Computed values

| compound | space group | method | energy of mixing ΔE_mix (reference states: Na₆ZnSe₄ and Na₆ZnS₄, both in space group P63mc) [meV atom⁻¹] |
|---|---|---|---|
| hexagonal Na6 S1 Se3 Zn1 | P6₃mc | PBEsol | 2.775 |